First-principles data

Crystal	Symmetry	Functional	Remark	Density of states within about 0.4 eV of the Fermi energy [states/eV per atom]
tetragonal Ga$_4$Al$_4$P$_3$N$_5$	I-42m, no. 121	PW91	doubtful	0.038
tetragonal hafnium zirconium nitride (HfZrN$_2$)	P4/nmm, no. 129	DFT (PBE)	-	0.305